Calculated properties

We ran r²SCAN on Al substituting for W at the (211) twin boundary in C11b WSi2 (substituting on the most compressed W site, one solute atom per 0.85 nm²) (remark: not checked against measurements) and found that its energy change on moving the solute from a substitutional site in bulk WSi2 to the segregation site is -0.87 eV.